Simulation summary

an isolated pair of neutral Pd and Sn atoms, lowest electronic state found, classical scattering by the repulsive part of the potential, by centre-of-mass energy | scalar-relativistic Hartree-Fock (remark: not checked against measurements) | momentum-transfer cross section (at 100 eV) 5.38 Å² | momentum-transfer cross section (at 300 eV) 3.49 Å² | momentum-transfer cross section (at 1000 eV) 1.95 Å² | momentum-transfer cross section (at 3000 eV) 1.07 Å²
breakdown of CHNH already adsorbed on cobalt (0001) into CH* and NH* | rev-vdW-DF2 (remark: this method missed its lab check; the saddle has no imaginary mode on a rigid slab) | activation barrier from the adsorbed reactant 0.80 eV
H/Si(100)-(2×1) at one H per dimer atom, reaction Si-H* + TiI4 → Si-TiI3* + HI, 1.18 nm² cell | r2SCAN+rVV10 | length of the new Ti-Si bond in the product 2.55 Å
amorphous In-Ga-O with In:Ga = 1:5, In atom (bonded to 5 O; to 6 O without the defect; 3.24 Å from the defect) at interstitial H (charge +1; as a hydroxyl; nearest metals Ga at 2.3 Å, Ga at 2.4 Å, Ga at 2.5 Å, In at 3.1 Å and In at 3.2 Å) | LAK on r2SCAN geometries (remark: such values missed their lab check, which had only other elements; a learned potential made the glass) | quadrupole coupling C_Q of ¹¹⁵In 324 MHz
an isolated pair of neutral F and Rh atoms, lowest electronic state found, the interaction energy over the bare nuclei's repulsion | scalar-relativistic r2SCAN (remark: not checked against measurements) | screening function (0.5 Å apart) 0.0689 | screening function (0.6 Å apart) 0.0444 | screening function (0.7 Å apart) 0.0288 | screening function (0.8 Å apart) 0.0191 | screening function (0.9 Å apart) 0.0129 | screening function (1 Å apart) 0.00852
gaseous C2F2, name: difluoroacetylene | B2GP-PLYP-D3(BJ)//ωB97X-D3(BJ) (remark: not checked against measurements) | anion vertical detachment energy 2.44 eV
free pair of neutral boron and tellurium atoms, lowest electronic state found | scalar-relativistic r2SCAN | highest occupied orbital energy (0.15 Å apart) -2.22 eV | highest occupied orbital energy (0.2 Å apart) -1.33 eV | highest occupied orbital energy (0.25 Å apart) -2.16 eV | highest occupied orbital energy (0.3 Å apart) -2.07 eV | highest occupied orbital energy (0.35 Å apart) -1.33 eV | highest occupied orbital energy (0.4 Å apart) -2.53 eV
clean TiO<sub>2</sub>(110) (rutile), reaction Ti(CF3COO)3* + CF3COOH(g) → Ti(CF3COO)4* + H* (on O) at a top Ti atom (originally bonded to 5 O), 1.15 nm² cell | RPBE//r2SCAN+rVV10 (remark: not checked against measurements; a state may be metastable; crowded by its periodic images; sensitive to the slab's thickness) | reaction energy of the ligand's uptake 0.52 eV
Ta<sub>3</sub>AlC<sub>2</sub> MAX phase | r2SCAN (remark: not checked against measurements) | share of the projected density of states at the Fermi level (Ta p orbitals) 1 % | share of the projected density of states at the Fermi level (Ta d orbitals) 86 % | share of the projected density of states at the Fermi level (Al p orbitals) 5 % | share of the projected density of states at the Fermi level (Al d orbitals) 1 % | share of the projected density of states at the Fermi level (C p orbitals) 7 %
gaseous OsCl3⁻, quintet, anion of: osmium trichloride | ωB97X-D3(BJ) | zero-point energy 0.066 eV
low quartz (SiO<sub>2</sub>), complex formed by a magnesium atom occupying a silicon lattice site and a carbon atom occupying a silicon lattice site, charge -2, atom: Mg with 4 O at 1.89 to 1.93 Å, part of the defect | r2SCAN | Bader charge of Mg (ground state) 1.67 e
amorphous-phase InGaZnO<sub>4</sub>, In atom (bonded to 5 O at 2.10 to 2.20 Å), defect-free, quenched sample 1 | LAK on r2SCAN geometries (remark: such values missed their lab check, which had only other elements; a learned potential made the glass; the sign means little, as η is near 1) | quadrupole coupling C_Q of ¹¹⁵In -155 MHz
an isolated pair of neutral Fe and Zr atoms, lowest electronic state found, relative to the separate atoms | scalar-relativistic LDA (remark: not checked against measurements) | interaction energy (0.6 Å apart) 937.5 eV | interaction energy (0.7 Å apart) 519.9 eV | interaction energy (0.8 Å apart) 284.0 eV | interaction energy (0.9 Å apart) 158.5 eV | interaction energy (1 Å apart) 89.38 eV | interaction energy (1.1 Å apart) 49.41 eV
breakdown of SiH(CH<sub>3</sub>)<sub>2</sub> already adsorbed on ruthenium (0001) into SiHCH<sub>3</sub>* and CH<sub>3</sub>* | harmonic transition-state theory on rev-vdW-DF2 (remark: this method missed its lab check on barriers; a bond is so stretched that an adsorbate may be little more than its pieces) | log10 of the backward rate constant in s⁻¹ (300 °C, per site at unit coverages) 4.5
the gas-phase dissociative ionization e⁻ + V(CF3)Cl3 → V(CF3)Cl2 + Cl⁺ + 2 e⁻ | PBE0-D3(BJ)//ωB97X-D3(BJ) (remark: not checked against measurements) | thermochemical threshold energy at 0 K 16.24 eV
Sc vacancy on Al-terminated L12 Al3Sc(210), ideal cut, lowest-energy termination | RPBE + transition-state theory with r2SCAN vibrations (remark: the same calculation in r2SCAN missed its lab check on pure metals' adatoms; its lowest form is Al vacancy plus Sc vacancy plus Al adatom; a lower form of the defect may exist; this ideal face wouldn't be stable in equilibrium) | log10 of the defect's own diffusion coefficient in cm²/s at 300 °C (along [001]) -21.4 | log10 of the surface mass-transport diffusivity δD in cm³/s at 100 °C (along [001], stoichiometric crystal) -47.9 | log10 of the surface mass-transport diffusivity δD in cm³/s at 300 °C (along [001], stoichiometric crystal) -34.2 | log10 of the surface mass-transport diffusivity δD in cm³/s at 400 °C (along [001], stoichiometric crystal) -30.3